First-principles data

| Crystal | Symmetry | Case | Theory | Remark | Result |
|---|---|---|---|---|---|
| In2 Rh1 S4 | Imma, no. 74 | neutral In$_{\mathrm{i}}$, 28 atoms per supercell, pure elements as reference | WC | doubtful: it includes the strain energy of another functional's geometry | ΔE$_{f}$ 1.01 eV |
| Cd2 Te3 Zn1(010) | Cc, no. 9 | slab thickness = 13.5 Å | r2SCAN | - | specific surface energy 0.28 J m-2 |